Calculated properties

1. WC-type NbN [P-6m2], 7.5 GPa: r2SCAN+rVV10 density of states N(E) averaged over approximately EF ± 0.2 eV 0.092 states/eV per atom
2. MnCoNiZn intermetallic [F-43m]: r2SCAN+rVV10 density of states N(E) averaged over approximately EF ± 0.2 eV 0.631 states/eV per atom, average electron speed at the Fermi level 3.362 10⁵ m/s, spin polarization around the Fermi energy -17.54 %, maximum local spin moment 3.338 μ_B
3. Nb2CSb MAX phase: LAK density of states N(E) averaged over approximately EF ± 0.2 eV 0.522 states/eV per atom
4. Pd2B (palladium boride) [Pnnm], uniaxial strain ε = +1% along [001]: PBEsol+SOC density of states N(E) averaged over approximately EF ± 0.2 eV 0.281 states/eV per atom
5. HfVCN [P-6m2], same cell size and shape as HfNbCN: HSE06 (remark: doubtful: the average over energy may be far from the value at the Fermi level itself, and can even change the other way) density of states N(E) averaged over approximately EF ± 0.2 eV 0.180 states/eV per atom
6. Ba3PtAu2P3 (barium platinum gold phosphide) [R32]: HSE06 density of states N(E) averaged over approximately EF ± 0.2 eV 0.140 states/eV per atom, G_VRH 36.00 GPa, Young's modulus (Voigt–Reuss–Hill average) 91.95 GPa, C11 135.7 GPa, C12 61.07 GPa, C13 31.12 GPa
7. HfZrCSe [P-6m2], same cell size and shape as HfZrCS: PBEsol density of states N(E) averaged over approximately EF ± 0.2 eV 0.163 states/eV per atom
8. MoV2S6 [R-3], +2.4% uniaxial strain along [11-20]: optB88-vdW density of states N(E) averaged over approximately EF ± 0.2 eV 0.691 states/eV per atom
9. SnSi3 (tin silicide) [P-6m2]: r2SCAN density of states N(E) averaged over approximately EF ± 0.2 eV 0.095 states/eV per atom
10. NbVN2 (niobium vanadium nitride) [Imm2], uniaxial strain ε = -1.2% along [001]: OFR2 density of states N(E) averaged over approximately EF ± 0.2 eV 0.122 states/eV per atom
11. HfZr3CN3 [Pm-3m]: BEEF-vdW density of states N(E) averaged over approximately EF ± 0.2 eV 0.294 states/eV per atom
12. SrRuP (strontium ruthenium phosphide) [P4/nmm], biaxially strained by -2.4% in the (001) plane: AM05 density of states N(E) averaged over approximately EF ± 0.2 eV 0.529 states/eV per atom
13. Ir2AlSi (iridium aluminum silicide) [Fm-3m]: TM density of states N(E) averaged over approximately EF ± 0.2 eV 1.050 states/eV per atom, average electron speed at the Fermi level 2.708 10⁵ m/s
14. Ti6Zn2As (titanium zinc arsenide) [P-62m]: HSE06 density of states N(E) averaged over approximately EF ± 0.2 eV 0.544 states/eV per atom
15. NiAs-type IrSn [P63/mmc]: HSE06 density of states N(E) averaged over approximately EF ± 0.2 eV 0.300 states/eV per atom, average electron speed at the Fermi level 10.44 10⁵ m/s
16. Ta2VCo2Ru intermetallic [C2/m]: r2SCAN+rVV10 density of states N(E) averaged over approximately EF ± 0.2 eV 1.001 states/eV per atom